DFT results

compound & space group & method & result \\
\hline
Cu4Ag4Ge & I4/mmm & SevenNet-0 (machine-learned potential) & elastic tensor component C44 24.27 GPa; ω_max(Γ) of the simulation cell 177.9 cm⁻¹; alloy formation enthalpy from the I4/mmm parent compounds Cu8Ge and Ag8Ge 86.81 meV atom⁻¹; Hill-averaged Poisson ratio 0.413; vL (polycrystal) 3.777 km s⁻¹; isotropic aggregate VS 1.453 km s⁻¹ \\
Ga7N5As2 & R3m & r2SCAN & DOS within ~0.4 eV of EF 0.092 states/eV per atom \\